Within HSE06 on r2SCAN geometries, an In atom (bonded to 5 O; 2.72 Å from the defect) at interstitial H (charge +1; as a hydroxyl; nearest metals Ga at 2.5 Å, In at 2.7 Å, Zn at 3.0 Å, In at 3.2 Å and Ga at 3.6 Å) in amorphous InGaZnO4 quenched at 270 K/ps (remark: such values missed their lab check, which had only other elements; a learned potential made the glass) is found to have a quadrupole coupling C_Q of ¹¹⁵In of -233 MHz.